DFT results

compound	space group	case	theory	remark	defect formation energy [eV]
triclinic W2CrTeO12	P1, no. 1	neutral O interstitial, pure-element reservoirs, 32-atom supercell	BEEF-vdW	doubtful: it includes the strain energy of another functional's geometry	2.13